Within DFT (r2SCAN), VRu2Zn (Fm-3m) is found to have a R(450 nm) of 72 %, a R(550 nm) of 66 %, a R(633 nm) of 65 % and a R(650 nm) of 65 %.
BaSrRu2Ge2 (P4mm) was studied in DFT (r2SCAN), where its R(450 nm) equals 37 %, its R(550 nm) equals 38 %, its R(633 nm) equals 41 % and its R(650 nm) equals 40 %.
SrCoNi (Imma) was studied in DFT (r2SCAN), where its R(450 nm) equals 50 %, its R(550 nm) equals 56 %, its R(633 nm) equals 59 % and its R(650 nm) equals 59 %.
Within DFT (r2SCAN), Au5Ga2Ge2 (C2/m) is found to have a R(450 nm) of 68 %, a R(550 nm) of 73 %, a R(633 nm) of 74 % and a R(650 nm) of 74 %.
Within DFT (r2SCAN), Sn5As4P (I4/mmm) is found to have a R(450 nm) of 74 %, a R(550 nm) of 76 %, a R(633 nm) of 71 % and a R(650 nm) of 70 %.
V2CoIr2CuAl2 (P-4m2) was studied in DFT (r2SCAN), where its R(450 nm) equals 53 %, its R(550 nm) equals 47 %, its R(633 nm) equals 44 % and its R(650 nm) equals 43 %.
CuPd5Te8 (F-43m) was studied in r2SCAN+rVV10, where its R(450 nm) equals 61 %, its R(550 nm) equals 63 %, its R(633 nm) equals 55 % and its R(650 nm) equals 56 %.
Within DFT (r2SCAN), YPd2Cu2Ag (Imm2) is found to have a R(450 nm) of 59 %, a R(550 nm) of 59 %, a R(633 nm) of 60 % and a R(650 nm) of 60 %.